Formula & Space group & Case & Theory & Remark & Result \\
\hline
ordered Mg₀.₂₅Zn₀.₇₅Se & P4̄3m & interstitial W atom (Wᵢ), alloy with an ordered atomic arrangement & r2SCAN with HSE06 band edges & a lower state may be missing; spin-orbit coupling matters here, and is left out; less sure for a partly filled d or f shell; the host's gap may be too narrow & (2+/+) defect level above the top of the valence band 1.61 eV; (2+/+) defect level below the bottom of the conduction band 1.03 eV \\
α-quartz SiO2 & P3221 & P on Si's site next to interstitial O, net spin 1 μB at charge 0 and 0 μB at charge -1, in a metastable form at charge -1 & HISS & this method missed its lab check & (0/-) defect level above the top of the valence band 4.44 eV; (0/-) defect level below the bottom of the conduction band 4.54 eV \\
single interstitial Sn atom in a-La₂O₃ & - & average of the lowest-energy sites of the cells & DD-PBE0 on r2SCAN geometries & not checked against measurements; a learned potential made the glass; this method may prefer other sites & (4+/2+) defect level above the top of the valence band 2.40 eV; (2+/0) defect level above the top of the valence band 3.99 eV \\
3C-gallium phosphide & - & Pt at the Ga position (Pt_Ga) & r2SCAN with HSE06 band edges & spin-orbit coupling matters here, and is left out; less sure for a partly filled d or f shell; a charge may not be stable & (2-/3-) defect level above the top of the valence band 2.21 eV; (2-/3-) defect level below the bottom of the conduction band 0.05 eV \\
isolated Ni atom dissolved in borosilicate glass (B/Si = 4/15) & - & average of the lowest-energy sites of the cells & DD-PBE0 on r2SCAN geometries & not checked against measurements; the glass is a bond-switching model & (2+/+) defect level above the top of the valence band 4.47 eV; (+/-) defect level above the top of the valence band 7.24 eV \\
zinc-blende GaAs & F-43m & Ga on As's site next to interstitial Li, in its lowest form at each charge & HSE06 & the spin is unsure & (+/0) defect level above the top of the valence band 0.18 eV; pressure coefficient of the energy separation from the VBM up to the (+1/0) level -28 meV/GPa; pressure coefficient of the energy separation from the (+1/0) level up to the CBM 145 meV/GPa \\
an extra Ni atom in amorphous Ga2O3 & - & mean over cells' lowest sites & PBEsol on r2SCAN geometries & not checked against measurements; a learned potential made the glass & (3+/2+) defect level above the top of the valence band 0.24 eV \\
HfSiO4 & I41/amd & interstitial Ni & G₀W₀@r2SCAN + r2SCAN relaxation energies & a lower state may be missing; less sure for a partly filled d or f shell; the host's gap may be too narrow; not converged with the cell's size; not checked against measurements & (+/0) defect level above the top of the valence band 5.18 eV; (0/2-) defect level above the top of the valence band 6.53 eV \\
wurtzite aluminum nitride & - & Y–Zr complex (Y_Al–Zr_Al), lowest-energy structure taken separately for each charge & DD-r2SCAN & its two charges lie on unlike sites or axes; not checked against measurements & (0/-) defect level above the top of the valence band 5.47 eV; pressure coefficient of the energy separation from the VBM up to the (0/-1) level 8 meV/GPa; pressure coefficient of the energy separation from the (0/-1) level up to the CBM 36 meV/GPa \\
silicon-I & - & Sb–N complex (Sb_Si–Nᵢ), lowest-energy structure taken separately for each charge & HSE06 & - & (+/0) defect level above the top of the valence band 0.42 eV; pressure coefficient of the energy separation from the VBM up to the (+1/0) level 11 meV/GPa; pressure coefficient of the energy separation from the (+1/0) level up to the CBM -29 meV/GPa \\
ordered Mg₀.₇₅Cd₀.₂₅Te & P4̄3m & Sn at the Mg position (Sn_Mg), alloy with an ordered atomic arrangement & G₀W₀@r2SCAN + r2SCAN+rVV10 relaxation energies & spin-orbit coupling matters here, and is left out; the host's gap may be too narrow; not converged with the cell's size; not checked against measurements & (2+/+) defect level above the top of the valence band 1.14 eV; (+/0) defect level above the top of the valence band 1.53 eV \\
α-GeSe & Pnma & interstitial Mn & DD-RSH-CAM & a lower state may be missing; less sure for a partly filled d or f shell; this method missed its lab check & (2+/0) defect level above the top of the valence band 0.79 eV; (2+/0) defect level below the bottom of the conduction band 0.52 eV \\